crystal	space group	case	functional	remark	result	expt.
(11-20) Sn2AuNi2 surface	P3m1	film 8.5 angstroms in thickness	r²SCAN	-	surface formation energy 1.03 J/m²	-
ZnAu2Mn	-	(110) slab, ~9 Å thick, outermost Au replaced by Pt	PBEsol	-	electron work function 4.78 eV	-
Zr3HfCN3	P4mm	neutral Zr vacancy (next to 4 C and 2 N), 32 atoms per supercell, pure elements as reference	HSE06	doubtful: it includes the strain energy of another functional's geometry	E_f 5.78 eV	-
C15 TiCo2	Fd-3m	Pb substituting for Ti, 1 in 8	LAK	-	electronic density of states near the Fermi level (within about 0.4 eV) 1.323 states/eV per atom	-
15R-zinc monosulfide	R3m	Nb atom occupying a Zn lattice site (site 4 of 5), Nb doping level: 20%	PBEsol	doubtful: the cell isn't fully relaxed	calculated widest DOS gap near the Fermi level E_F 0.627 eV; calculated HOMO-LUMO gap 0.000 eV	undoped ZnS (phase not stated): band gap 3.68 eV (300 K)
(0001) Nb3C2 surface	R-3c	film 7.5 angstroms in thickness	r²SCAN	-	average nearest-neighbor distance 2.095 Å; slab thickness between the outermost nuclei 6.601 Å; shortest nearest-neighbor distance 2.027 Å	-
(110) RhMo surface	P4/mmm	film 9.6 angstroms in thickness	HSE06	-	electron work function 4.39 eV	-
ZrHf2S3Se3	P31m	2D form, 1 layer thick	MACE-MPA-0+D3(BJ) (machine-learned potential)	-	cleavage energy E_cl 0.44 J/m²	-
(110) CuAuYMg surface	F-43m	film 7.1 angstroms in thickness	HSE06	doubtful	electronic density of states near the Fermi level (within about 0.2 eV) 0.433 states/eV per atom	-
Al4PAsSb2	P3m1	Ti atom occupying an Al lattice site (next to 1 As and 3 Sb), sublattice concentration 1/36	PBEsol	-	energy of substitution 1.05 eV	-
Cu3Au2Pt	C2/m	neutral Pt on the Au site (site 2 of 3), 36 atoms per supercell, pure elements as reference	r²SCAN	-	E_f -0.26 eV	-
(10-10) Ni2YGe surface	P6_3/mmc	film 3.5 angstroms in thickness	r²SCAN	-	electronic density of states near the Fermi level (within about 0.2 eV) 0.913 states/eV per atom	-
Al5GaGeBN8	Fmm2	two solute atoms far from each other	r²SCAN	-	calculated widest DOS gap near the Fermi level E_F 1.953 eV; calculated HOMO-LUMO gap 0.380 eV	-
AlAgTlF5	Imm2	-	LDA	-	calculated band gap 3.29 eV	-
Ba2CdPoO6	Fm-3m	As substituting for Po, 1 in 4	r2SCAN+rVV10	-	net spin magnetic moment per cell 1 μB; largest single-site spin moment (m_max) 0.154 μB	-
Al9MoNbTa	Fmm2	neutral Al vacancy (next to 8 Al, 2 Mo and 2 Ta), 36 atoms per supercell, pure elements as reference	r²SCAN	-	E_f 1.36 eV	-
CaRh6As4	P-6m2	neutral H interstitial, 33-atom cell, from the pure elements	rev-vdW-DF2	doubtful: it includes the strain energy of another functional's geometry	E_f 0.71 eV	-
(110) Zn3Ni7 surface	C2/m	film 10.3 angstroms in thickness	optB88-vdW	-	net magnetic moment μ 0.20 μ_B/atom	-
Al11Hf5	P4mm	neutral H interstitial, Hf-rich case, periodic cell with 32 atoms	r2SCAN+D3(BJ)	-	E_f 0.14 eV	-
(11-20) HoKS2 surface	R-3m	film 6.0 angstroms in thickness	PBEsol	not the ground state	ionization energy 4.22 eV	-
PbCl2	-	(001) film, about 9 Å thick, with F for the outermost Cl	HSE06@PBE	-	electron affinity χ 2.27 eV	-
PtTeCl2	P-1	2D form, 1 layer thick	r2SCAN+rVV10	-	electron effective mass m* 0.86 m_0	-
SrAu2Cu	R-3m	(10-10) surface, 7.7 Å film	r2SCAN+SOC	-	electron work function 3.50 eV	-
Al3Ga2BAs6	Pm	neutral Ga vacancy (site 1 of 2), supercell of 24 atoms	HSE06	-	calculated HOMO-LUMO gap 0.000 eV	-